Simulation summary

DFT (r2SCAN) predicts that a Ga atom (bonded to 4 O at 1.82 to 1.94 Å) in a-In–Ga–Zn–O with cation ratio In:Ga:Zn = 5:1:6 (defect-free, quenched sample 5) (remark: such values missed their lab check; a learned potential made the glass) has a ⁷¹Ga C_Q of 22.3 MHz and a η (EFG) of 0.46.
hybrid DFT (HSE06) predicts that the •Si≡Si3 defect near the HfO2/Si(001) interface (0.6 Å into the Si from interface 1, the upper (001) face of Si against HfO2, total charge 0, reaction: Si• + HF → Si-F + H) (remark: one path at one site in one model; an end point may not be fully relaxed; not checked against measurements) has a reaction energy from isolated reactants to isolated products of 0.62 eV.
hybrid DFT (HSE06) gives the S_N–V_Ga pair in GaN (charge 0, spin 1, about C1 symmetry, nucleus: N with 3 Ga at 1.93 to 1.94 Å, with the most spin, mean of 2 alike) a smallest-magnitude principal value of the ¹⁴N hyperfine tensor of -0.64 MHz, a nitrogen-14 hyperfine interaction tensor eigenvalue with the middle absolute value of -0.82 MHz, a principal ¹⁴N hyperfine coupling constant of largest magnitude of 57.6 MHz and a core polarisation term of the ¹⁴N isotropic HFCC of -19.9 MHz.
r2SCAN on HSE06 geometries predicts that the Zr_Si–Zr_Si pair in α-quartz O2Si (charge -1, spin 1/2, about C1 symmetry, nucleus: O with 1 Si at 1.59 Å and 1 Zr at 1.97 Å, 1.97 Å from the atom with the most spin) (remark: a lower, rearranged state exists; in a test radical the isotropic part was over 25% off the all-electron value) has an isotropic part of the ¹⁷O hyperfine tensor of -14.1 MHz and an electron–nuclear dipolar coupling constant T for ¹⁷O (A∥ = A_iso + 2T) of -2.52 MHz.
ωB97M-V/SMD//B3LYP-D4 gives aqueous-phase rupture of the Ge–O linkage in Ge(OH)F2-OSiH3, a cluster mimicking the oxide on SiGe, by the OH⁻ anion (3 further explicit waters, etchant at 1 mol/L, an alternative to the lowest path found, associative path) (remark: this method missed its lab check) an overall free-energy barrier ΔG‡ (25 °C, largest climb from the reactants or any earlier minimum) of 55.7 kJ/mol.
transition-state theory with Eckart tunneling on ωB97M-V//ωB97X-D3(BJ) predicts that the gas-phase ligand exchange SiH3N(CH3)2 + SiH(CH3)3 → SiH4 + Si(CH3)3(N(CH3)2) (remark: not checked against measurements) has a base-10 logarithm of the limiting high-pressure rate constant k_∞ in cm³ molecule⁻¹ s⁻¹ at 100 °C of -32.4, a base-10 logarithm of the limiting high-pressure rate constant k_∞ in cm³ molecule⁻¹ s⁻¹ at 200 °C of -28.9, a base-10 logarithm of the limiting high-pressure rate constant k_∞ in cm³ molecule⁻¹ s⁻¹ at 300 °C of -26.6 and a base-10 logarithm of the limiting high-pressure rate constant k_∞ in cm³ molecule⁻¹ s⁻¹ at 400 °C of -25.0.
DFT (r2SCAN) gives an O atom (neighbours Ga at 1.86 Å (which has 4 O), Ga at 1.89 Å (5 O), In at 2.08 Å (4 O); 3.21 Å from the defect) at an O vacancy holding one H (charge 0; as H on metal; the missing O was bonded to 1 In and 2 Ga; nearest metals Ga at 1.7 Å, Ga at 2.1 Å, In at 3.0 Å, Ga at 3.2 Å and Ga at 3.3 Å) in a-In–Ga–Zn–O with cation ratio In:Ga:Zn = 1:4:1 (remark: a learned potential made the glass; it may ionize in a larger cell; this form is never the stable one in HSE06) a site-projected s spin magnetisation (PAW sphere) of 0.006 electrons and a p-orbital spin population in the atom's PAW sphere of 0.045 electrons.
RPBE//r2SCAN+rVV10 gives the reaction HCl(g) → HCl(surface, split or whole) on reorganized amorphous Ta2O5 surface with OH termination after HCl adsorption to a coverage of 4.7 nm⁻² (1.27 nm² cell) (remark: not checked against measurements; a rebuilt layer, which a real surface needn't reach; one patch of a glass that a learned potential made; the starting surface has a lower form) an average ΔE of reaction over the coverage range from zero to the present coverage of -0.47 eV and an avg. reaction energy, initial coverage 3.1 nm⁻², final coverage as stated of 0.02 eV.